compound  space group  functional  avg. Bader charge (Y) [e]  avg. Bader charge (Rh) [e]  avg. Bader charge (Ag) [e]
YRh4Ag  F-43m, No. 216  r²SCAN  1.80  -0.45  -0.01